DFT results

BaAg8Al4 (I4/mmm, #139) by r²SCAN → electric field gradient (EFG) V_zz at barium nuclei 2.17 ×10²¹ V/m², EFG asymmetry (Ba) 0.00, Ba NQCC (absolute value) 12.4 MHz, highest Ba NQR frequency 6.19 MHz, electric field gradient (EFG) V_zz at aluminum nuclei 0.79 ×10²¹ V/m², EFG asymmetry (Al) 0.68
Y2BeAlBO7 (P21, #4) by r2SCAN shifted to the HSE06 gap → long-wavelength refractive index 1.79, high-frequency dielectric constant 3.20, n at 589 nm 1.81, double refraction at long wavelengths 0.021, birefringence at 589 nm 0.023, Abbe coefficient 64